Calculated properties

r2SCAN, with a core hole run on monoclinic gallium oxide, element: O finished: mean O 1s core-level binding energy from core-hole calculations = 528.65 eV, range of O 1s core-level binding energies across sites = 0.33 eV
r2SCAN, with a core hole run on rhombohedral silica (SiO2) (R-3m, #166), element: O finished: mean O 1s core-level binding energy from core-hole calculations = 529.91 eV, range of O 1s core-level binding energies across sites = 0.04 eV